First-principles data

Formula, Space group, Case, Method, Density of states within about 0.4 eV of the Fermi energy [states/eV per atom]
rhombohedral Ga3InAsSb3, R3m, "In_Sb^{0} (next to 3 Ga and 1 In), 32 atoms per supercell", DFT-PBEsol, 0.175